Crystal  Symmetry  Method  Largest principal hole effective mass [mₑ]  Density of states effective mass of holes [mₑ]  Effective density of states in the valence band at 300 K [cm⁻³]
Hg₄TeS₃  Pmn2₁, No. 31  HSE06 + spin-orbit coupling  1.4  0.62  1.2e+19
SrN₂  I4/mmm, No. 139  HSE  1.5  2.2  8.2e+19
AgCuHgGeSe4  I-4  HSE06 + spin-orbit coupling  0.70  0.84  1.9e+19
stannite-type SnHgCu₂Se₄  -  HSE06 + spin-orbit coupling  0.70  0.88  2.1e+19